Computed values

[r2SCAN+rVV10] amorphous Si3N4, surface groups: 4.3 NH2/nm² + 4.3 NH/nm², reaction [C5H7O2]* + Hf(OiPr)4 → OiPr* + [C5H7O2]Hf(OiPr)3 (Hf(OiPr)4 = tetraisopropoxohafnium) at a full inhibitor layer of acetylacetone (enol) (bound by Hacac + NH2* → C5H7O2* + NH3; 3.4 per nm²), less one molecule per cell,, A = 1.16 nm² per cell (remark: one patch of a glass that a learned potential made; the slab has a lower form): shorter reacting Hf-O distance at the transition state = 2.13 angstrom, longer reacting Hf–O bond distance at the saddle point = 2.76 angstrom, shorter reacting O-Si distance at the transition state = 1.85 angstrom, longer reacting O–Si bond distance at the saddle point = 2.34 angstrom